Cu4P2Y(001) surface (P42/mnm) (9.4 Å film) was studied in r2SCAN+SOC, where its D(E) averaged from about 0.2 eV below to about 0.2 eV above E_F equals 0.337 states/eV per atom.